First-principles data

* GaAl2PSb2(0 1 0) surface (Cm), 10.5 Å thick film: DFT-r2SCAN electron affinity 4.23 eV